First-principles data

DFT (r2SCAN) gives a two-dimensional crystal of gallium monotelluride (in-plane uniaxial ε = +1.5%, ⊥ shortest lattice translation) an electron band mass of 0.27 m0.
DFT-PBEsol gives a two-dimensional crystal of molybdenum(IV) sulfide (+2.4% equibiaxial in-plane strain) a softest optical mode frequency at q = 0 (negative if unstable) of 278.8 cm-1.
PBE+D3(BJ) gives gallium sesquiselenide (space group R-3m, #166) a density of states within about 0.2 eV of the Fermi energy of 0.188 states/eV per atom.
SCAN gives Mo1 Ti1 (space group Pm-3m, #221) a volume per atom of 15.6 Å3/atom.
DFT-PBE predicts that Ag1 Cu1 S3 Zr1 (space group Cmcm, #63) has a theoretical smallest direct gap of 0.533 eV.
DFT-PBE predicts that B1 Sc1 Zn3 (space group Pm-3m, #221) has a volume per atom of 15.1 Å3/atom.
hybrid DFT (HSE06) gives Ga5 In1 N6 (space group P-3m1, #164) a theoretical VBM–CBM gap of 1.97 eV.
MACE-MPA-0+D3(BJ) (machine-learned potential) gives cadmium oxyorthosilicate (space group P4/nmm, #129) (+0.5% isotropic strain within the (001) plane) a strain energy per atom of 0.250 meV atom⁻¹ and a ⟨σ∥⟩ (tension positive) of 0.593 GPa.